Simulation summary

ScMnN₂ [#14]
functional: HSE06
computed energy gap: 0.8 eV

CoFeNb₂ [#13]
functional: r2SCAN
E_f: -0.1 eV per atom